Computed values

1. VFrTe2 (#15), (001) face, 5.6 Å thin film: DFT-HSE06 ionization potential (IP) 5.16 eV
2. AcKSeTe (#160), (11-20) face, 9.3 Å thin film: HSE12 computed lowest direct band-gap energy E_dir 3.055 eV